the reaction Ti(CH3CH(CH3)O)(NH2)* → Ti(CH3CH(CH3)O)* + NH2* on N/Ti-terminated TiN(100); rev-vdW-DF2; Ti-N distance in the transition state (breaking bond): 3.22 Å; magnitude of the transition state's imaginary frequency (rigid slab): 78 cm-1; net Bader charge on the adsorbate in the transition state: -0.30 e; zero-point correction to the forward barrier: -0.01 eV
dissociation of [TeOF4(OH)]⁻ into [TeO2F4]²⁻ and H⁺ in water; PBE0-D3(BJ)/SMD//B3LYP-D4 with no outer waters and a literature proton hydration energy (remark: the same calculation in ωB97M-V/SMD missed its lab check; the method's mean absolute error on like measurements is 4.1 log units); pKa at 25 °C: 8.5
Ta-substituted beta-Ga2O3 (C2/m, Ga-site fraction 1.67%, dopant concentration 6.3×10²⁰ cm⁻³), periodically repeated neutral dopants, site with 6 O neighbors, r2SCAN lattice constants of the pristine host, no SOC; LAK on r²SCAN geometries (remark: not checked against measurements); share of the conduction band edge on Ta: 21 %; spin splitting of the conduction band edge (minority minus majority): 0.098 eV
Pca2₁ ZrO2 with 3.12% Zn on cation sites, compensated by vacancies on 1.56% of O sites, 0 GPa, one Zr31ZnO63 quasirandom supercell, lowest of the unconstrained ferroelectric switching paths found, 32 formula units; DFT (LDA) (remark: not checked against measurements); switching barrier: 19.2 meV per formula unit
GaMe3 adsorbed on hydroxylated α-Al2O3(0001), with 15.3 bridging OH per nm², intact molecule, surface coverage 0.73 nm^-2; rev-vdW-DF2//r²SCAN+rVV10 (remark: not checked against measurements); adsorption energy (negative if bound): -0.99 eV
amorphous multicomponent oxide with In, Ga and Zn cations in a mole ratio of 5:1:3, In atom (bonded to 6 O and 1 H; to 5 O without the defect; 2.06 Å from the defect) at interstitial H (charge -1; as H on metal; nearest metals In at 1.9 Å, In at 2.1 Å, Ga at 2.2 Å, Zn at 3.0 Å and Zn at 3.1 Å); HSE06 on r²SCAN geometries (remark: such values missed their lab check, which had only other elements; a learned potential made the glass; usually not the lowest form at this charge); quadrupole coupling C_Q of ¹¹⁵In: -171 MHz
C on a Si site at the Σ5 (310)[001] symmetric tilt grain boundary of CaF2-type NiSi2, most energetically favourable site, 1 impurity atom per 0.92 nm²; DFT (r2SCAN); shortest C-Si distance from the solute: 2.00 Å; shortest C-Ni distance from the solute: 2.18 Å; Bader charge of the C solute: -2.34 e; Voronoi volume of the C solute: 12.0 Å³
silicon (100)-(2×1) with a single hydrogen on each dimer atom, etch step F2(g) → F (on a further Si and a further Si) + F (on the site's own Si), with the surface's Si-Si parted (the first reaction of F2 near the Si-Si dimer bond of (*Ge)2(*SiH)SiH; Ge in place of two of the site's Si neighbours), 1.18 nm² slab cell; ωB97M-V//r²SCAN+rVV10 (remark: not checked against measurements); reaction energy (from the separated reactants to the product): -6.22 eV
the aqueous cleavage of the Si-N bond of Si(NH2)(OH)2-N(SiH3)2 (a cluster model of silicon nitride) by HF, 3 further explicit waters, etchant at 1 mol/L, associative path; PBE0-D3(BJ)/SMD//B3LYP-D4 (remark: this method missed its lab check; the change with temperature is unreliable; probably overstates the barrier, as another protonated group would leave first; a lower path may exist; ωB97M-V's Si-N barriers are far below those from measured etch rates); log10 of the Eyring rate per bond in s⁻¹ (80 °C, 1 mol/L of etchant): 2.4
CdH(g) + e⁻ → Cd(g) + H⁻(g); PBE0-D3(BJ)//ωB97X-D3(BJ) (remark: not checked against measurements); thermochemical threshold energy at 0 K: 0.18 eV
H loss from CH3NCH2* to give CH3NCH* and H* on the N-terminated (10-11) facet of epsilon-TaN; harmonic transition-state theory on RPBE//rev-vdW-DF2; log10 of the forward rate constant in s⁻¹ (200 °C): 7.4; log10 of the forward rate constant in s⁻¹ (300 °C): 8.3; log10 of the forward rate constant in s⁻¹ (400 °C): 9.0; log10 of the backward rate constant in s⁻¹ (300 °C, per site at unit coverages): 2.1; log10 of the reaction probability per collision from the gas (300 °C): 0.0
bond scission of adsorbed CH3CHCH2 that gives CH3CHCH* and H* on molybdenum (110); harmonic transition-state theory on optB88-vdW//rev-vdW-DF2 (remark: the same calculation in rev-vdW-DF2 missed its lab check on barriers); log10 of the forward rate constant in s⁻¹ (200 °C): 9.8; log10 of the forward rate constant in s⁻¹ (300 °C): 10.5; log10 of the forward rate constant in s⁻¹ (400 °C): 10.9; log10 of the backward rate constant in s⁻¹ (300 °C, per site at unit coverages): 4.9; log10 of the reaction probability per collision from the gas (300 °C): 0.0
Y/Nb co-substituted Pca2₁ ZrO2 (Y on 3.12% of cation sites, Nb on 3.12% of cation sites), zero stress, single Zr30YNbO64 SQS cell, homogeneous polarization switching with polar and spacer layers interchanged; HSE06 on r²SCAN+rVV10 geometries (remark: the band's highest image may be no saddle; another path to the same state is lower); calculated band gap (at the transition state): 5.22 eV
O2 as a molecular interstitial in an amorphous Ga2O3 matrix, E_F at the CBM, relative to O2 gas; hybrid DFT (HSE06) (remark: a learned potential made the glass; not checked against measurements, and a related check on crystals missed; without dispersion); standard deviation over sites beside voids of the formation energy (charge 0): 0.52 eV; standard deviation over sites beside voids of the formation energy (charge -1): 0.55 eV; standard deviation over sites beside voids of the formation energy (charge -2): 0.37 eV
reaction Ru(CH3C(O)CHC(CH2)O)(acac)(CO)2* → Ru(acac)(CO)2* + CH3C(O)CHC(CH2)O* on Ru(0001) precovered with 15.7 Si per nm², 1.59 nm² cell, acac: acetylacetonate; RPBE//rev-vdW-DF2 (remark: this method puts whole depositions too far uphill; an adsorbed state may be short-lived; the search may have missed a lower arrangement of the layer); reaction energy (each species adsorbed separately): -2.35 eV
α-AlF3(01-12) at its fivefold site, reaction Al(HCOO)2* + F* + HCOOH(g) → Al(HCOO)3* + HF(g) at a top Al atom (originally bonded to 5 F), 1.92 nm² cell; ωB97M-V//r²SCAN+rVV10 (remark: not checked against measurements; a state may be metastable); reaction energy of the ligand's uptake: 1.35 eV
a-SiO2 slab with 4.1 surface OH per nm², reaction O-H* + Mo(PhEt)2 → O-Mo(PhEt)(PhEt·H)* (Mo(PhEt)2 = bis(ethylbenzene)molybdenum) at a full inhibitor layer of butylphosphonic acid (bound by BuPO3H2 + OH* → PC4H10O3* + H2O; 3.4 per nm²), less one molecule per cell,, in-plane cell area 1.45 nm²; HSE06-D3(BJ)//r²SCAN+rVV10 (remark: not checked against measurements; a spectator ligand has slipped on or left its metal; one patch of a glass that a learned potential made; the slab has a lower form); reaction energy (from the separated reactants to the adsorbed products): 0.31 eV
water attack facilitated by H3PO4(aq) on the SiN_x model cluster Si(NH2)2(OH)-N(SiH3)2 with rupture of the Si–N bond, associative pathway, 3 additional explicit waters, etchant concentration 1 mol/L; ωB97M-V/SMD//B3LYP-D4 (remark: this method missed its lab check; probably overstates the barrier, as another protonated group would leave first; ωB97M-V's Si-N barriers are far below those from measured etch rates); gas-phase electronic part of the Gibbs energy barrier at 25 °C: 137.0 kJ/mol; continuum solvation part of the Gibbs energy barrier at 25 °C: -79.4 kJ/mol; zero-point part of the Gibbs energy barrier at 25 °C: -0.1 kJ/mol; thermal enthalpy part of the Gibbs energy barrier at 25 °C: -1.3 kJ/mol; entropic (-TΔS) part of the Gibbs energy barrier at 25 °C: 2.3 kJ/mol
gas-phase EI fragmentation CH2FCl + e⁻ → [CH2Cl]⁺ + F + 2e⁻; B2GP-PLYP-D3(BJ)//ωB97X-D3(BJ) (remark: this method's mean absolute error is over its lab check's limit); thermochemical threshold energy at 0 K: 13.30 eV
amorphous-phase HfSiO4, one H2 molecule, bottleneck geometry for a single cell: centre to nearest atom of the empty glass 2.23 Å, ring composition 2 Hf, 4 Si and 6 O, shortest guest–glass separation H···O 2.12 Å; transition-state theory on r²SCAN+rVV10 (remark: not checked against measurements; a learned potential made the glass; uncertain by an order of magnitude or more; a real film may be far more permeable); log10 of the permeability in mol/(m s Pa) (that cell's, dilute gas, 25 °C): -20.0; log10 of the permeability in mol/(m s Pa) (that cell's, dilute gas, 200 °C): -17.4; log10 of the permeability in mol/(m s Pa) (that cell's, dilute gas, 400 °C): -16.1; log10 of the permeability in mol/(m s Pa) (that cell's, dilute gas, 900 °C): -14.7
GaN, vacancy–In complex (V_N–In_Ga), net magnetization 0 μB (q = +1), 1 μB (q = 0); DFT (r2SCAN) (remark: one charge would lose its carrier to a band; such barriers missed their lab check, and real ones can be far lower); classical capture barrier from the configuration-coordinate curves (electron capture at charge +1): 0.17 eV; classical capture barrier from the configuration-coordinate curves (hole capture at charge 0): 1.43 eV
thermal-mode ALD of TaSi2, step 1 TaI5, step 2 SiH4, step 3 H2, on the Si-terminated TaSi2(10-12) growth surface, doses: 10 Pa for 2 s then 100 Pa for 10 s then 100 Pa for 10 s, with 5 s purges; a mean-field microkinetic model on optB88-vdW//rev-vdW-DF2 (worse than guessing on published processes) (remark: this model missed its lab check; growth from the precursor alone may be false; some by-products' volatility is assumed; saturation is unsure, as dense layers rebuild the surface; no growth of TaSi2; that may be false, as this functional puts deposition too far uphill); net Si growth per cycle (100 °C): 0.00 atoms/nm²; net Ta growth per cycle (100 °C): 0.00 atoms/nm²
clean Si-Co-Si trilayer-terminated CoSi2(111), N atom (in C4H12NSi; bonded to 2 C and Si, and to Si of the surface) of reacted SiH3(NEt2) (split into C4H12NSi (on Co and Si) and H (on Co and Si)), θ = 0.91 nm⁻²; RPBE ΔSCF on r²SCAN+rVV10 geometries (remark: not checked against measurements; other products may be lower); core-level N 1s binding-energy shift (relative to N bonded to 2 C and Si in gaseous SiH3(NEt2), after adding the adsorbate-free surface's work function): 0.25 eV
InGaZnO4 with an amorphous structure, In atom (bonded to 5 O; to 6 O without the defect; 3.43 Å from the defect) (the higher in coupling of 2 such) at interstitial H (charge -1; as a hydroxyl; nearest metals Zn at 2.4 Å, Zn at 2.4 Å, Zn at 2.4 Å, Zn at 2.9 Å and Zn at 3.0 Å); LAK on r²SCAN geometries (remark: such values missed their lab check, which had only other elements; a learned potential made the glass; metals trap two of the electrons, and in HSE06 such forms are almost never as stable as charge +1; includes a lasting rearrangement of the glass); quadrupole coupling C_Q of ¹¹⁵In: 267 MHz
Al–ligand bond cleavage in adsorbed Al(CH3CH(CH2)CH3)3Cl yielding surface-bound Al(CH3CH(CH2)CH3)2Cl and CH3CH(CH2)CH3 fragments on Al-terminated Al3Ta(110); harmonic transition-state theory on optB88-vdW//rev-vdW-DF2 (remark: the same calculation in rev-vdW-DF2 missed its lab check on barriers; an earlier saddle may be higher; only an estimate, as no saddle converged; further bonds break past the saddle); log10 of the forward rate constant in s⁻¹ (200 °C): 8.3; log10 of the forward rate constant in s⁻¹ (300 °C): 9.1; log10 of the forward rate constant in s⁻¹ (400 °C): 9.7
diamond-cubic Ge (Fd-3m), Al migration by the interstitial mechanism, path: the lowest for long-range travel, charge +1; DFT (r2SCAN) (remark: this method missed its lab check); migration volume (positive if pressure raises the barrier): 3.5 Å³; slope of the migration barrier with tensile biaxial strain in the (001) plane: -20 meV/%; slope of the migration barrier with tensile strain under uniaxial stress along [110] (minimum over orientations): -25 meV/%; slope of the migration barrier with tensile strain under uniaxial stress along [110] (maximum over orientations): 5 meV/%
Pca2₁ Hf0.5Zr0.5O2 with 3.12% Sr on cation sites, compensated by vacancies on 1.56% of O sites, coherently strained (111) film, +2% biaxial, disorder represented by one Zr16Hf15SrO63 quasirandom cell, single ferroelectric domain, 1-axis long, 3-axis parallel to the fluorite-referenced polarization; DFT (PBEsol) (remark: not checked against measurements); piezoelectric constant e33: -1.27 C/m²; piezoelectric constant e31: -2.02 C/m²; piezoelectric constant e32: -1.75 C/m²; piezoelectric constant e15: -0.40 C/m²; piezoelectric constant e24: 0.66 C/m²
wurtzite AlN, (0001) film at 0% biaxial strain, lowest unconstrained path found for polarization reversal in 48 formula units; HSE06 on r²SCAN+rVV10 geometries; calculated band gap (at the transition state): 5.17 eV
gaseous ReO3Br, name: bromotrioxorhenium; ωB97M-V without VV10//ωB97X-D3(BJ); dipole moment: 2.00 D
polar orthorhombic (Pca21) HfO2, (011) layer strained biaxially by +2%, no domain walls, long axis as 1 and polarization direction as 3, fluorite taken as the nonpolar reference; DFT (r2SCAN) (remark: not checked against measurements); piezoelectric constant e33: -1.73 C/m²; piezoelectric constant e31: -3.48 C/m²; piezoelectric constant e32: -1.94 C/m²; piezoelectric constant e15: -0.67 C/m²; piezoelectric constant e24: 0.50 C/m²
perovskite-type CaTiO3 in which hafnium replaces 5 of the titanium atoms in 8 formula units, single SQS, zero stress, space group P1, pseudocubic axes with a ≤ b ≤ c; DFT (LDA) (remark: not checked against measurements; the cell is polar, so this may be a frozen ferroelectric's response; includes local shifts around the defects); ionic polarization from formal charges: 5.2 μC/cm²
gaseous SiH(NMe2)2, name: bis(dimethylamido)hydridosilicon; ωB97M-V without VV10//ωB97X-D3(BJ) (remark: not checked against measurements); mean static electronic polarizability: 15.5 Å³